Calculations on NaPb6Sn [P4/mmm, tetragonal] with r2SCAN+rVV10 yield a formation energy of -0.06 eV atom⁻¹.
Calculations on NaCaScF6 [P3] with r2SCAN meta-GGA yield a formation energy of -3.96 eV atom⁻¹.
Calculations on CuSb3 [R-3m, rhombohedral] with r2SCAN+rVV10 yield a formation energy of 0.12 eV atom⁻¹.
With r2SCAN+rVV10, we obtain for Be(N3)Br [P2/c] a formation energy of -0.28 eV atom⁻¹.